Computed values

| Compound | Space group | Functional | Heat of formation [eV per atom] |
|---|---|---|---|
| magnesium hexafluorotitanate | Fm-3m | HSE06 | -3.67 |
| LiTlSn | F-43m | r²SCAN | -0.14 |